{"formula": "Si-on-C substitution near the SiO2/4H-SiC interface in polar-face model 3", "case": "3.0 Å into the 4H-SiC from interface 2, the C face, (000-1), of 4H-SiC against SiO2, at a site bonded to 4 Si, Fermi level at the VBM of 4H-SiC, against Si and graphite", "xc": "HISS", "remark": "one site in one model; not checked against measurements", "ΔEf, charge state +2 [eV]": 3.85, "ΔEf, charge state +1 [eV]": 3.76, "ΔEf, charge state 0 [eV]": 4.33, "ΔEf, charge state -1 [eV]": 7.82}
{"formula": "wurtzite GaN", "sg": "P63mc", "case": "B on Ga's site next to In on Ga's site, charge 0, C1 symmetry, local vibrational mode: the highest of 7 found about its light atoms", "xc": "HSE06 at r2SCAN's lattice", "remark": "the defect has a further local mode, which wasn't calculated; may lie within the host's longitudinal optical band", "vibrational frequency in the harmonic approximation [1/cm]": 800}
{"formula": "ZnTe", "sg": "F-43m", "case": "Al on Zn's site next to interstitial H, charge 0, C3v symmetry, local vibrational mode: the 2nd highest of 3, a bend or wag of H across its bond to Al, 2-fold degenerate", "xc": "RPBE at r2SCAN's lattice", "harmonic vibrational frequency (64-site supercell, single k-point) [1/cm]": 700}
{"formula": "Rh (elemental rhodium)", "sg": "#225", "case": "randomly placed F atoms on Rh sites, 2.9 for every 100 atomic sites of the perfect crystal", "xc": "PBEsol", "remark": "many defects may have changed form on relaxing", "typical nearest-neighbor distance d(F–F) [Å]": 3.93, "typical nearest-neighbor distance from F to Rh [Å]": 2.27, "typical nearest-neighbor distance d(Rh–Rh) [Å]": 2.65}